Calculated properties

defect complex of an oxygen vacancy and an added nitrogen atom near the a-Al2O3/a-InGaZnO4 heterointerface, 1.5 Å into the a-InGaZnO4 from interface 1
functional: DFT (r2SCAN)
remark: one site in one model; shallow levels aren't counted; the passivant doesn't stay bonded at the defect; the defect moves or rebonds away from this site; a nearby site is lower; a lower state of another sort isn't counted; includes a wider rearrangement of the stack; a more oxidized form may be more stable; its depth differs with its charge
equilibrium trap charge state with EF at Ev of a-InGaZnO4: 5 e

substitutional Mg on an Ga site near the amorphous SiO2/amorphous InGaZnO4 interface, 2.7 Å into the a-InGaZnO4 from interface 1
functional: hybrid DFT (HSE06)
remark: one site in one model; shallow levels aren't counted
equilibrium trap charge state with EF at Ev of a-InGaZnO4: 1 e
equilibrium charge state at EF = EC in a-InGaZnO4: -1 e

a Ga vacancy near the interface of amorphous HfO2 on amorphous InGaZnO4, 1.0 Å into the amorphous InGaZnO4 from interface 1
functional: hybrid DFT (HSE06)
remark: one site in one model; shallow levels aren't counted; includes a wider rearrangement of the stack; a broken-symmetry spin state
equilibrium trap charge state with EF at Ev of a-InGaZnO4: 4 e
equilibrium charge state at EF = EC in a-InGaZnO4: -1 e